Simulation summary

compound	system	theory	remark	¹⁷O QCC (C_Q) [MHz]	η (EFG)
low-density a-InGaZnO4 model with ρ = 5.24 g·cm⁻³	O atom (bonded to 2 In and 1 Ga at 1.85 to 2.13 Å) (the lower in coupling of 2 such), pristine, quenched model 8	DFT (r2SCAN)	such values missed their lab check; a learned potential made the glass	3.13	0.15